DFT results

Q: What does DFT (r2SCAN) give for an O atom (bonded to 2 Ga and 1 Zn; 2.52 Å from the defect) at an O vacancy (charge 0; the missing O was bonded to 3 Ga; nearest metals Ga at 1.7 Å, Ga at 1.9 Å, Ga at 2.4 Å, Ga at 2.8 Å and Zn at 3.3 Å) in InGaZnO$_4$ (amorphous, quench rate = 3 K/ps) (remark: such values missed their lab check; a learned potential made the glass)?
A: The C_Q (e²qQ/h) of ¹⁷O is 4.63 MHz and the electric-field-gradient (EFG) asymmetry η is 0.51.

Task: estimate the HSE06 on r2SCAN geometries result for an O atom (bonded to 2 Ga and 1 Zn; 3.12 Å from the defect) at interstitial H (charge -1; as H on metal; nearest metals Zn at 1.7 Å, Ga at 1.7 Å, Zn at 3.1 Å, Ga at 3.2 Å and Zn at 3.2 Å) in amorphous Ga-Zn oxide (Ga:Zn = 5:1) (remark: such values missed their lab check; a learned potential made the glass; usually not the lowest form at this charge; includes a lasting rearrangement of the glass).
Answer: C_Q (e²qQ/h) of ¹⁷O 5.78 MHz

Task: estimate the LAK on r2SCAN geometries result for an O atom (bonded to 4 In; 3.54 Å from the defect) at interstitial H (charge -1; as a hydroxyl; nearest metals In at 2.7 Å, In at 2.8 Å, In at 2.9 Å, In at 3.0 Å and In at 3.1 Å) in amorphous In$_2$O$_3$ (a-In$_2$O$_3$) (remark: such values missed their lab check; a learned potential made the glass; it may ionize in a larger cell; metals trap two of the electrons, and in HSE06 such forms are almost never as stable as charge +1).
Answer: C_Q (e²qQ/h) of ¹⁷O 2.62 MHz

Q: What does r2SCAN with semicore states give for an O atom (bonded to 1 In and 2 Zn at 1.87 to 2.03 Å) in amorphous In-Ga-Zn oxide (In:Ga:Zn = 4:2:3) (defect-free, quenched sample 3) (remark: such values missed their lab check; a learned potential made the glass; the sign means little, as η is near 1)?
A: The C_Q (e²qQ/h) of ¹⁷O is 5.42 MHz.

Q: What does DFT (r2SCAN) give for an O atom (bonded to 4 In; 3.55 Å from the defect) at interstitial H (charge +1; as a hydroxyl; nearest metals Zn at 2.3 Å, In at 2.6 Å, In at 2.7 Å, In at 2.8 Å and In at 2.9 Å) in a-InGaZnO (In:Ga:Zn = 5:1:3) (remark: such values missed their lab check; a learned potential made the glass; the sign means little, as η is near 1)?
A: The C_Q (e²qQ/h) of ¹⁷O is 1.87 MHz and the electric-field-gradient (EFG) asymmetry η is 0.94.

Task: estimate the DFT (r2SCAN) result for an O atom (bonded to 2 In and 1 Ga; 2.44 Å from the defect) at an O vacancy holding two H (charge 0; as two H on metals; the missing O was bonded to 2 Ga and 1 Zn; nearest metals Ga at 1.7 Å, Zn at 2.0 Å, Ga at 2.0 Å, Ga at 3.1 Å and In at 3.4 Å) in a-InGaZnO (In:Ga:Zn = 1:3:2) (remark: such values missed their lab check; a learned potential made the glass).
Answer: C_Q (e²qQ/h) of ¹⁷O 4.59 MHz and electric-field-gradient (EFG) asymmetry η 0.67

Task: estimate the HSE06 on r2SCAN geometries result for an O atom (bonded to 2 Ga and 1 Zn; 3.91 Å from the defect) at interstitial H (charge -1; as a hydroxyl; nearest metals Ga at 2.3 Å, Zn at 2.5 Å, Zn at 2.8 Å, Zn at 2.9 Å and Zn at 3.0 Å) in amorphous gallium-zinc oxide (1:1 Ga:Zn) (remark: such values missed their lab check; a learned potential made the glass; metals trap two of the electrons, and in HSE06 such forms are almost never as stable as charge +1; includes a lasting rearrangement of the glass).
Answer: C_Q (e²qQ/h) of ¹⁷O 4.44 MHz

Q: What does r2SCAN with semicore states give for an O atom (bonded to 2 In and 1 Zn at 1.99 to 2.09 Å) in a-InGaZnO (In:Ga:Zn = 4:1:1) (defect-free quenched configuration #3) (remark: such values missed their lab check; a learned potential made the glass)?
A: The C_Q (e²qQ/h) of ¹⁷O is 5.55 MHz.